{"formula": "strontium-doped HfO2 in the polar Pca2_1 phase, Sr on 3.12% of cation sites with compensating V_O on 1.56% of O sites", "case": "epitaxially strained to the (001) plane of the polar phase at +3% biaxial strain, in its own lowest-energy orientation, single Hf31SrO63 SQS", "xc": "DFT (PBEsol)", "remark": "not checked against measurements", "energy relative to the polar Pca21 film [meV per formula unit]": -25.2}